When ordered GeS0.4Te0.6(010) (Cm) (film thickness 4.0 Å) is calculated with HSE06@PBE, the theoretical direct gap Eg,dir is 2.002 eV.

We ran WC on MnCoP(010) (Pnma) (film thickness 6.9 Å) and found that its E_vac − EF is 4.3 eV.

When Fe3Ni3O8 (R-3m) is calculated with LDA (VWN) (remark: doubtful), the net spin moment is 0.4 μ_B/atom.

When MnVP2(010) (Pmn2_1) (film thickness 10.6 Å) is calculated with GGA-PBE (remark: doubtful), the E_vac − EF is 4.6 eV.

We ran GGA-PBEsol on the (001) surface of CoFe (P2/c) (8.0 Å film) and found that its mean nearest-neighbour (NN) spacing is 2.335 Å, its film thickness (nucleus to nucleus) is 6.664 Å and its shortest interatomic contact is 2.265 Å.

When Hg replacing Al (HgAl) (next to 6 Al and 6 Ti) in TiNbAlC (P-6m2) (1-in-8 replacement) is calculated with AM05, the average DOS within approximately ±0.4 eV of the Fermi level is 0.350 states/eV per atom.

When a neutral Cd-on-Sn antisite (CdSn) in CdZn3Sn2O8 (Imm2) (28-atom supercell, referenced to the pure elements) is calculated with vdW-DF-cx (remark: doubtful: it includes the strain energy of another functional's geometry), the energy of formation is 4.3 eV.

We ran GGA-PBE on SnGeSi2O8 (C2) and found that its conduction-band effective mass is 0.64 m0.

We ran r2SCAN+rVV10 on Sn replacing Zr (SnZr) in ordered Hf0.75Zr0.25N (Pm-3m) (1-in-4 replacement) and found that its average DOS within approximately ±0.4 eV of the Fermi level is 0.306 states/eV per atom.

When an ultrathin sheet of W2Mo2STe7 (Pm) (1-layer slab) is calculated with PBE+rVV10L (remark: doubtful), the E_vac − EF is 4.4 eV.

We ran GGA-PBEsol on ilmenite NiTiO3(0001) (R-3) (film thickness 13.6 Å) (remark: not the ground state) and found that its E_vac − EF is 6.7 eV.

When Ti7NbC4 (R3m) is calculated with GGA-PBEsol, the average DOS within approximately ±0.4 eV of the Fermi level is 0.564 states/eV per atom.

When Bi2O2Se (I4/mmm) is calculated with HSE06@PBE, the theoretical band gap is 1.1 eV.

We ran PBE+D3(BJ) on a sheet of Zn2AsBr (R3m) (3 layers) and found that its cleavage energy Ecl is 0.3 J/m^2.

When Mo(110) (Im-3m) (film thickness 6.6 Å) is calculated with MACE-MPA-0 (machine-learned potential), the surface formation energy is 2.8 J/m^2. In experiments on Mo (bcc, Im-3m), the mean surface energy is 2.2 J/m².

When S substituting for Cl in H6AlO4Cl (C2/c) (1 in 4) is calculated with PBE+D3(BJ) (remark: doubtful: it includes the strain energy of another functional's geometry), the ΔE_sub is 3.1 eV.